At the HISS level, O_i point defect near the interface of a-HfO2 on a-SiO2 (1.0 Å from interface 2 inside amorphous HfO2, coordinated by 2 Hf + 1 O in the +2 charge state and by 2 Hf + 1 Si in the -2 state) (remark: one site in one model; the defect moves or rebonds away from this site; the same calculation in HSE06 missed its lab check) shows an effective correlation energy U_eff at charge state +1 of -1.27 eV and an effective correlation energy U_eff at charge state 0 of 2.35 eV.

According to HISS, vacant As site near the boundary between Al2O3 and In0.5Ga0.5As(110) (distance into In0.5Ga0.5As from interface 1 of 7.1 Å, interface 1 being the upper (110) face of In0.5Ga0.5As against Al2O3, neighbours 2 Ga + 2 In) (remark: one site in one model; includes a wider rearrangement of the stack; the same calculation in HSE06 missed its lab check) has an effective correlation energy U_eff at charge state -1 of 0.62 eV and an effective correlation energy U_eff at charge state -2 of -0.13 eV.